{"compound": "cotunnite-type strontium hydride", "method": "r²SCAN", "polaron mass for electrons [m₀]": 0.98}
{"compound": "Sc4C3", "space_group": "I-43d", "method": "r²SCAN", "polaron mass for electrons [m₀]": 0.38}
{"compound": "Lu2Mo4O15", "space_group": "No. 14", "method": "r²SCAN", "polaron mass for electrons [m₀]": 13}
{"compound": "YMo2SbO9", "space_group": "No. 15", "method": "r²SCAN", "polaron mass for electrons [m₀]": 6.6}
{"compound": "Pb2O(SeO4)", "space_group": "C2/m", "method": "r²SCAN", "polaron mass for electrons [m₀]": 1.9}
{"compound": "Sn5O2(PO4)2", "space_group": "No. 2", "method": "r²SCAN", "polaron mass for electrons [m₀]": 2.8}
{"compound": "Hf3TiS8", "space_group": "No. 166", "method": "r2SCAN+rVV10 and r2SCAN", "polaron mass for electrons [m₀]": 1.1}
{"compound": "GeS (germanium monosulfide)", "space_group": "No. 19", "method": "r²SCAN", "polaron mass for electrons [m₀]": 0.43}
{"compound": "KPd2O3", "space_group": "No. 166", "method": "r²SCAN", "polaron mass for electrons [m₀]": 7.2, "effective mass of the hole polaron [m₀]": 4.3}
{"compound": "VO2F (vanadium dioxyfluoride)", "space_group": "No. 62", "method": "r2SCAN+rVV10 and r2SCAN", "polaron mass for electrons [m₀]": 16, "effective mass of the hole polaron [m₀]": 9.4}
{"compound": "TiNb3O6", "space_group": "R-3", "method": "r2SCAN+U", "polaron mass for electrons [m₀]": 5.7}
{"compound": "AuAsO4", "space_group": "No. 15", "method": "r²SCAN", "polaron mass for electrons [m₀]": 6.7, "effective mass of the hole polaron [m₀]": 4.6}